Computed values

Compound  System  Method  Remark  Shear domain wall width (Frenkel-Kontorova model) [nm]
parallel GaS bilayer along the AbbA BccB → AbbA CaaC sliding path  εxx = εyy = -2%, atomic planes listed from the bottom, A/B/C for anions and a/b/c for cations  rev-vdW-DF2  the same calculation in r2SCAN+rVV10 missed its lab check  4.58